Simulation summary

ZnInPS (space group R3m); r2SCAN + spin-orbit coupling; Seebeck coefficient S_a of the undoped material at 600 K -406 μV K⁻¹; Seebeck coefficient S_a of the undoped material at 900 K -226 μV K⁻¹; thermopower S (undoped, c direction, 600 K) -985 μV K⁻¹; thermopower S (undoped, c direction, 900 K) -687 μV K⁻¹
SrCuSeF (space group P4/nmm); r2SCAN + spin-orbit coupling; Seebeck coefficient S_a of the undoped material at 900 K -489 μV K⁻¹; thermopower S (undoped, c direction, 900 K) -1021 μV K⁻¹
HgGeSe (space group Pmn21); r2SCAN + spin-orbit coupling (remark: The undoped crystal's own electrons and holes change the coefficient by 10 μV/K or more up to 10¹⁹ per cm³ at 600 K and up to 10²⁰ at 900 K, and the second set's often at heavier doping and lower temperature too. Those values, of which some even have their sign reversed, hang on the gap, and on giving electrons and holes the same relaxation time. r2SCAN usually makes a gap too narrow. HSE06 gives these bands a gap of 0.45 eV); thermopower S (undoped, c direction, 300 K) -48 μV K⁻¹; thermopower S (undoped, c direction, 600 K) -58 μV K⁻¹; thermopower S (undoped, c direction, 900 K) -74 μV K⁻¹
KZnAs (space group P63/mmc); HSE06 + spin-orbit coupling; intrinsic Seebeck coefficient at 600 K -475 μV K⁻¹; intrinsic Seebeck coefficient at 900 K -330 μV K⁻¹
RhSbO4 (space group I41md); r2SCAN + spin-orbit coupling (remark: The undoped crystal's own electrons and holes change the coefficient by 10 μV/K or more up to 10¹⁸ per cm³ at 600 K and up to 10²⁰ at 900 K, and the second set's often at heavier doping and lower temperature too. Those values, of which some even have their sign reversed, hang on the gap, and on giving electrons and holes the same relaxation time. r2SCAN usually makes a gap too narrow. HSE06 gives these bands a gap of 1.98 eV); Seebeck coefficient S_a of the undoped material at 600 K -530 μV K⁻¹; Seebeck coefficient S_a of the undoped material at 900 K -384 μV K⁻¹; thermopower S (undoped, c direction, 600 K) -530 μV K⁻¹; thermopower S (undoped, c direction, 900 K) -387 μV K⁻¹
Ca2MgSbN (space group P4/mmm); r2SCAN + spin-orbit coupling (remark: The undoped crystal's own electrons and holes change the coefficient by 10 μV/K or more up to 10¹⁹ per cm³ at 300 K, up to 10¹⁹ at 600 K and up to 10²⁰ at 900 K, and the second set's often at heavier doping and lower temperature too. Those values hang on the gap, and on giving electrons and holes the same relaxation time. r2SCAN usually makes a gap too narrow. HSE06 gives these bands a gap of 0.05 eV); intrinsic Seebeck coefficient at 300 K 40 μV K⁻¹; intrinsic Seebeck coefficient at 600 K 30 μV K⁻¹; intrinsic Seebeck coefficient at 900 K 21 μV K⁻¹
ordered ZrTe0.5S1.5 (space group C2/m); HSE06 + spin-orbit coupling; intrinsic Seebeck coefficient at 300 K 368 μV K⁻¹; intrinsic Seebeck coefficient at 600 K 200 μV K⁻¹; intrinsic Seebeck coefficient at 900 K 136 μV K⁻¹
La3Cu3Sb4 (space group I-43d); HSE06 + spin-orbit coupling; intrinsic Seebeck coefficient at 300 K -262 μV K⁻¹; intrinsic Seebeck coefficient at 600 K -165 μV K⁻¹; intrinsic Seebeck coefficient at 900 K -117 μV K⁻¹
Sr2ZnSbN (space group P21/m); HSE06 + spin-orbit coupling; Seebeck coefficient along the maximum-conductivity direction at zero doping and T = 600 K 672 μV K⁻¹; Seebeck coefficient along the maximum-conductivity direction at zero doping and T = 900 K 477 μV K⁻¹; undoped Seebeck coefficient along the second-best conducting direction at 600 K -310 μV K⁻¹; undoped Seebeck coefficient along the second-best conducting direction at 900 K -205 μV K⁻¹; undoped Seebeck coefficient along the third-best conducting direction at 600 K 46 μV K⁻¹; undoped Seebeck coefficient along the third-best conducting direction at 900 K -14 μV K⁻¹
niobium diphosphide (space group C2/m); r2SCAN + spin-orbit coupling (remark: The undoped crystal's own electrons and holes change the coefficient by 10 μV/K or more up to 10²⁰ per cm³ at 300 K, up to 10²¹ at 600 K and up to 10²¹ at 900 K, and the second set's often at heavier doping and lower temperature too. Those values, of which some even have their sign reversed, hang on the overlap, and on giving electrons and holes the same relaxation time. r2SCAN can close a real gap. HSE06 gives these bands no gap); undoped Seebeck coefficient along the third-best conducting direction at 300 K 94 μV K⁻¹; undoped Seebeck coefficient along the third-best conducting direction at 600 K 104 μV K⁻¹; undoped Seebeck coefficient along the third-best conducting direction at 900 K 83 μV K⁻¹
YPdAs (space group Pnma); HSE06 + spin-orbit coupling; thermopower S (undoped, c direction, 300 K) -54 μV K⁻¹; thermopower S (undoped, c direction, 600 K) -50 μV K⁻¹; thermopower S (undoped, c direction, 900 K) -52 μV K⁻¹
SrCa2PN (space group P4/mmm); r2SCAN + spin-orbit coupling (remark: The undoped crystal's own electrons and holes change the coefficient by 10 μV/K or more up to 10¹⁸ per cm³ at 900 K, and the second set's often at heavier doping and lower temperature too. Those values hang on the gap, and on giving electrons and holes the same relaxation time. r2SCAN usually makes a gap too narrow. HSE06 gives these bands a gap of 1.17 eV); Seebeck coefficient S_a of the undoped material at 600 K 17 μV K⁻¹; Seebeck coefficient S_a of the undoped material at 900 K -10 μV K⁻¹; thermopower S (undoped, c direction, 600 K) -178 μV K⁻¹; thermopower S (undoped, c direction, 900 K) -148 μV K⁻¹
Cu2MgSe2 (space group R-3m); HSE06 + spin-orbit coupling; intrinsic Seebeck coefficient at 900 K -510 μV K⁻¹
YWB4 (space group Pbam); HSE06 + spin-orbit coupling; Seebeck coefficient S_a of the undoped material at 300 K -394 μV K⁻¹; Seebeck coefficient S_a of the undoped material at 600 K -287 μV K⁻¹; Seebeck coefficient S_a of the undoped material at 900 K -235 μV K⁻¹; Seebeck coefficient along b at zero doping and T = 300 K -657 μV K⁻¹; Seebeck coefficient along b at zero doping and T = 600 K -431 μV K⁻¹; Seebeck coefficient along b at zero doping and T = 900 K -332 μV K⁻¹
W3MoSe4S4 (space group P3m1); HSE06 + spin-orbit coupling; intrinsic Seebeck coefficient at 600 K -249 μV K⁻¹; intrinsic Seebeck coefficient at 900 K -205 μV K⁻¹
LiGe (space group I41/a); r2SCAN + spin-orbit coupling (remark: The undoped crystal's own electrons and holes change the coefficient by 10 μV/K or more up to 10²⁰ per cm³ at 300 K, up to 10²⁰ at 600 K and up to 10²⁰ at 900 K, and the second set's often at heavier doping and lower temperature too. Those values, of which some even have their sign reversed, hang on the overlap, and on giving electrons and holes the same relaxation time. r2SCAN can close a real gap. HSE06 gives these bands no gap); Seebeck coefficient S_a of the undoped material at 300 K -5 μV K⁻¹; Seebeck coefficient S_a of the undoped material at 600 K -3 μV K⁻¹; Seebeck coefficient S_a of the undoped material at 900 K 4 μV K⁻¹; thermopower S (undoped, c direction, 300 K) 2 μV K⁻¹; thermopower S (undoped, c direction, 600 K) -1 μV K⁻¹; thermopower S (undoped, c direction, 900 K) -1 μV K⁻¹
CrB-type zirconium monosilicide; r2SCAN + spin-orbit coupling (remark: The undoped crystal's own electrons and holes change the coefficient by 10 μV/K or more up to 10²¹ per cm³ at 300 K, up to 10²¹ at 600 K and up to 10²¹ at 900 K, and the second set's often at heavier doping and lower temperature too. Those values, of which some even have their sign reversed, hang on the overlap, and on giving electrons and holes the same relaxation time. HSE06 gives these bands no gap); thermopower S (undoped, c direction, 300 K) -10 μV K⁻¹; thermopower S (undoped, c direction, 600 K) -18 μV K⁻¹; thermopower S (undoped, c direction, 900 K) -25 μV K⁻¹
Cu2ZnSnTe2Se2 (space group C2); HSE06 + spin-orbit coupling; Seebeck coefficient along the maximum-conductivity direction at zero doping and T = 300 K -422 μV K⁻¹; Seebeck coefficient along the maximum-conductivity direction at zero doping and T = 600 K -221 μV K⁻¹; Seebeck coefficient along the maximum-conductivity direction at zero doping and T = 900 K -154 μV K⁻¹; undoped Seebeck coefficient along the second-best conducting direction at 300 K -540 μV K⁻¹; undoped Seebeck coefficient along the second-best conducting direction at 600 K -280 μV K⁻¹; undoped Seebeck coefficient along the second-best conducting direction at 900 K -190 μV K⁻¹
Cu2HgSiS4 (space group I-42m); HSE06 + spin-orbit coupling; intrinsic Seebeck coefficient at 900 K -532 μV K⁻¹
YPtAs (space group P63/mmc); r2SCAN + spin-orbit coupling (remark: The undoped crystal's own electrons and holes change the coefficient by 10 μV/K or more up to 10²¹ per cm³ at 300 K, up to 10²¹ at 600 K and up to 10²¹ at 900 K, and the second set's often at heavier doping and lower temperature too. Those values, of which some even have their sign reversed, hang on the overlap, and on giving electrons and holes the same relaxation time. r2SCAN can close a real gap); Seebeck coefficient S_a of the undoped material at 300 K 4 μV K⁻¹; Seebeck coefficient S_a of the undoped material at 600 K 10 μV K⁻¹; Seebeck coefficient S_a of the undoped material at 900 K 18 μV K⁻¹; thermopower S (undoped, c direction, 300 K) -22 μV K⁻¹; thermopower S (undoped, c direction, 600 K) -42 μV K⁻¹; thermopower S (undoped, c direction, 900 K) -56 μV K⁻¹
Cu2GaAlTe4 (space group I-42m); r2SCAN + spin-orbit coupling (remark: The undoped crystal's own electrons and holes change the coefficient by 10 μV/K or more up to 10¹⁸ per cm³ at 600 K and up to 10¹⁹ at 900 K, and the second set's often at heavier doping and lower temperature too. Those values, of which some even have their sign reversed, hang on the gap, and on giving electrons and holes the same relaxation time. r2SCAN usually makes a gap too narrow. HSE06 gives these bands a gap of 0.88 eV); Seebeck coefficient S_a of the undoped material at 300 K -269 μV K⁻¹; Seebeck coefficient S_a of the undoped material at 600 K -177 μV K⁻¹; Seebeck coefficient S_a of the undoped material at 900 K -134 μV K⁻¹; thermopower S (undoped, c direction, 300 K) -214 μV K⁻¹; thermopower S (undoped, c direction, 600 K) -94 μV K⁻¹; thermopower S (undoped, c direction, 900 K) -44 μV K⁻¹
Sb2Te3 (space group P-3m1); r2SCAN + spin-orbit coupling (remark: The undoped crystal's own electrons and holes change the coefficient by 10 μV/K or more up to 10¹⁸ per cm³ at 300 K, up to 10¹⁹ at 600 K and up to 10²⁰ at 900 K, and the second set's often at heavier doping and lower temperature too. Those values hang on the gap, and on giving electrons and holes the same relaxation time. r2SCAN usually makes a gap too narrow. HSE06 gives these bands a gap of 0.16 eV); intrinsic Seebeck coefficient at 300 K -20 μV K⁻¹; intrinsic Seebeck coefficient at 600 K -6 μV K⁻¹; intrinsic Seebeck coefficient at 900 K 1 μV K⁻¹
Ti2TlC (space group P63/mmc); HSE06 + spin-orbit coupling; intrinsic Seebeck coefficient at 300 K 9 μV K⁻¹; intrinsic Seebeck coefficient at 600 K 17 μV K⁻¹; intrinsic Seebeck coefficient at 900 K 24 μV K⁻¹
CuPtPS2 (space group Cmc21); r2SCAN + spin-orbit coupling (remark: The undoped crystal's own electrons and holes change the coefficient by 10 μV/K or more up to 10¹⁹ per cm³ at 300 K, up to 10¹⁹ at 600 K and up to 10²⁰ at 900 K, and the second set's often at heavier doping and lower temperature too. Those values, of which some even have their sign reversed, hang on the gap, and on giving electrons and holes the same relaxation time. r2SCAN usually makes a gap too narrow. HSE06 gives these bands a gap of 0.71 eV); thermopower S (undoped, c direction, 300 K) -184 μV K⁻¹; thermopower S (undoped, c direction, 600 K) -106 μV K⁻¹; thermopower S (undoped, c direction, 900 K) -75 μV K⁻¹